Computed values

[LAK on r²SCAN geometries] low-density a-InGaZnO₄ (ρ = 5.24 g/cm³), In atom (neighbours O at 2.01, 2.06, 2.06 and 2.15 Å; nearest metal Zn at 3.00 Å; 5.1 Å from the defect) at an O vacancy (charge +1; the missing O was bonded to 2 Ga and 2 Zn; nearest metals Ga at 1.7 Å, Ga at 1.9 Å, Zn at 2.5 Å, Zn at 3.3 Å and Zn at 3.7 Å) (remark: a learned potential made the glass; this form is never the stable one in HSE06): s contribution to the local spin moment in the PAW sphere = 0.005 electrons, p-orbital spin population in the atom's PAW sphere = 0.005 electrons, d-projected spin population within the atomic PAW sphere = 0.001 electrons